Formula & Symmetry & Case & Theory & Result \\
\hline
CoNiGe4 & R-3m & -1% uniaxial strain along [0001] & PBE & density of states N(E) averaged over approximately E$_{F}$ ± 0.2 eV 0.323 states/eV per atom \\
orthorhombic PbSiGe$_{2}$ & Pmm2 & [100], [001] shear strain component = +2.25% & LDA & density of states N(E) averaged over approximately E$_{F}$ ± 0.2 eV 0.046 states/eV per atom; strain energy E$_{s}$ 1.925 meV/atom; shear component of the stress tensor 1.113 GPa \\